{"compound": "Mn2AuSe4", "space_group": "C2/m", "method": "DFT (r2SCAN)", "Mn local moment [μB]": 3.61, "Au local moment [μB]": -0.03}
{"compound": "Cs2URe3O12", "space_group": "R-3m", "method": "r2SCAN+U", "spontaneous magnetization [T]": 0.11, "spin polarisation P(EF) [%]": 8}
{"compound": "Ba2RhAs", "space_group": "Amm2", "method": "r2SCAN+rVV10", "D(EF) [per eV per atom]": 0.17}
{"compound": "RbK3Zn2H8", "space_group": "P-3m1", "method": "DFT (r2SCAN)", "effective mass of holes in the a–b plane [m_0]": 4.5, "c-axis hole mass mh,c [m_0]": 2.4}
{"compound": "ScPd4CuGa2", "space_group": "P4/mmm", "method": "DFT (r2SCAN)", "Sc 3d partial density of states at the Fermi level per eV per Sc atom": 0.56, "Pd 4d partial density of states at the Fermi level per eV per Pd atom": 0.28, "Cu 3d partial density of states at the Fermi level per eV per Cu atom": 0.18, "Ga 4s partial density of states at the Fermi level per eV per Ga atom": 0.079, "Ga 4p partial density of states at the Fermi level per eV per Ga atom": 0.56}
{"compound": "Sr4InSi3", "space_group": "Pmm2", "method": "DFT (r2SCAN)", "bulk modulus [GPa]": 41}
{"compound": "Ca2RuGa6", "space_group": "P-3m1", "method": "DFT (r2SCAN)", "real part ε1 of the complex permittivity for 633 nm light": -9.0, "Im(ε) at 633 nm": 23}
{"compound": "RbPuSn2Br8", "space_group": "P-1", "method": "r2SCAN+rVV10", "magnetic moment [μB/atom]": 0.4}